ScAu5 (P-62m) by DFT-PBEsol → density of states N(E) averaged over approximately EF ± 0.2 eV 0.499 states/eV per atom, VRH shear modulus G 38.31 GPa, VRH Young's modulus 106.1 GPa, elastic stiffness c11 219.0 GPa, elastic stiffness c12 144.5 GPa, elastic stiffness c13 109.4 GPa
monoclinic Cu2Ti3O8 (C2/m, no. 12), neutral titanium vacancy (V_Ti) (site 1 of 2), supercell of 26 atoms by GAM (remark: not the ground state) → net spin magnetization integrated over the cell 0.085 μ_B, maximum spin magnetic moment on a single atom 0.018 μ_B
trigonal IrSn (P-3m1, no. 164), strontium incorporated on the iridium sublattice (Sr_Ir), 1 in every 18 substituted by DFT-r2SCAN → density of states N(E) averaged over approximately EF ± 0.4 eV 0.401 states/eV per atom
rhombohedral ordered In0.5Al0.5As0.5Sb0.5 (R3m, no. 160), germanium incorporated on the aluminum sublattice (Ge_Al), 1 in every 7 substituted by DFT-PBEsol → energy of substitution 1.17 eV
monoclinic In3Ga3P2As4 (Pm, no. 6) by DFT-PBEsol → longitudinal sound speed in the polycrystalline material 4.651 km/s, polycrystalline shear wave velocity 2.596 km/s, Debye temperature from elastic constants 296.8 K
(010)-oriented orthorhombic Sc6Zn5Sn surface (Cmmm, no. 65), 14.2 Å thick film by DFT-HSE06 → density of states N(E) averaged over approximately EF ± 0.2 eV 0.763 states/eV per atom
V4CoOs3 (Im-3m) by DFT (LDA) → ΔEf -0.19 eV per atom
ordered Sn0.8Ge0.2SSe, isolated sheet by DFT (LDA) (remark: doubtful) → ionisation energy 6.49 eV
orthorhombic ordered HgS0.25Se0.75 (Pmn21, no. 31), arsenic incorporated on the selenium sublattice (As_Se) (site 1 of 2), 1 in every 12 substituted by DFT-PBEsol → computed energy of the lowest unoccupied state relative to the highest occupied state 0.000 eV
SrCaAuSi3 (Fmmm), neutral Sr-on-Ca antisite, 24-atom cell, from the pure elements by rev-vdW-DF2 (remark: doubtful: it includes the strain energy of another functional's geometry) → formation energy E_f -0.01 eV
Mg3Y3Pd2Au (P-62m), (10-10) surface, 6.4 Å film by DFT-HSE06 (remark: doubtful: it includes the strain energy of another functional's geometry) → E_surf 1.18 J/m2
monoclinic Sc2NiCu6 (C2/m, no. 12) by DFT-PBEsol → ΔEf -0.17 eV per atom